{"formula": "Al2BiLaO6", "sg": "Imm2, #44", "xc": "r2SCAN shifted to the HSE06 gap", "index of refraction for a-polarized light (589 nm)": 2.22, "index of refraction for b-polarized light (589 nm)": 2.22, "refractive index for 589 nm light polarised parallel to the c-axis": 2.19}
{"formula": "Al2FeLi3O6", "sg": "C2/m, #12", "xc": "r2SCAN+U", "shortest Al–O bond length [Å]": 1.92, "shortest Fe–O bond length [Å]": 2.01, "shortest Li–O bond length [Å]": 2.05}
{"formula": "SrCaMn2O6", "sg": "I-42m", "xc": "r2SCAN+U", "avg. Bader charge (Sr) [e]": 1.61, "avg. Bader charge (Ca) [e]": 1.62, "avg. Bader charge (Mn) [e]": 2.02, "avg. Bader charge (O) [e]": -1.21}
{"formula": "AlCd3Pt4", "sg": "P4/mmm, #123", "xc": "r²SCAN", "interband part of Im ε(ω) at a photon energy of 3 eV": 10, "interband part of Im ε(ω) at a photon energy of 5 eV": 6.4}
{"formula": "Ca2Si5N8", "sg": "Cc", "xc": "r²SCAN", "modulus of elasticity in shear [GPa]": 97.3, "tensile modulus [GPa]": 246, "ν": 0.27, "calculated density [g cm⁻³]": 3.07, "bulk modulus of elasticity [GPa]": 174, "universal elastic anisotropy (A_U)": 0.14}
{"formula": "Ga2SbS4", "sg": "I4/m", "xc": "r2SCAN+rVV10", "electron effective mass m* [mₑ]": 8.40}
{"formula": "MgRb2Br3Cl", "sg": "Immm, #71", "xc": "r2SCAN+rVV10", "formation energy per atom [eV atom⁻¹]": -2.0}
{"formula": "Co5TaSc2B2", "sg": "P4/mbm, #127", "xc": "r²SCAN", "magnetization [T]": 0.11, "Fermi-level spin polarization [%]": 39}
{"formula": "Zn2Ni5V", "sg": "I4/mmm, #139", "xc": "r²SCAN", "NN Ni–Ni separation [Å]": 2.46, "shortest V–Ni bond length [Å]": 2.46, "shortest Ni–Zn bond length [Å]": 2.51}
{"formula": "USr3S7", "sg": "Imm2, #44", "xc": "r2SCAN+rVV10", "effective valence band density of states (300 K) [per cm³]": 1.9e+20, "energy separation to the next valence band of the same spin [eV]": 0.12, "magnitude of the VBM offset between spin channels [eV]": 1.09}
{"formula": "In2CuNiLa", "sg": "P4/nmm, #129", "xc": "r²SCAN", "g(E_F) [per eV per atom]": 0.68}
{"formula": "Fe2Zn", "sg": "I4/mmm", "xc": "r²SCAN", "net magnetization [μB/atom]": 1.7}
{"formula": "MnCoAsO6", "sg": "C2/c, #15", "xc": "r2SCAN+U", "computed energy gap [eV]": 0.8}
{"formula": "Ni4ScY", "sg": "F-43m, #216", "xc": "r²SCAN", "modulus of elasticity in shear [GPa]": 56.5, "tensile modulus [GPa]": 149, "ν": 0.32, "calculated density [g cm⁻³]": 7.17, "bulk modulus of elasticity [GPa]": 141, "universal elastic anisotropy (A_U)": 0.26}
{"formula": "La3P2Se", "sg": "Immm, #71", "xc": "r2SCAN+rVV10", "unscreened Drude plasma frequency ħω_p [eV]": 3.76, "lowest plasmon energy ħω_pl [eV]": 1.25, "spectral width of the transmission window above the plasmon [eV]": 0.53, "solar absorptance of an opaque sample [%]": 64, "luminous transmittance of a 10 nm thick film [%]": 56, "spectral width of the hyperbolic regime [eV]": 0.00}
{"formula": "Ru3Tb2Ge5", "sg": "Ibam, #72", "xc": "r²SCAN", "avg. Bader charge (Tb) [e]": 1.62, "avg. Bader charge (Ru) [e]": -0.73, "avg. Bader charge (Ge) [e]": -0.21}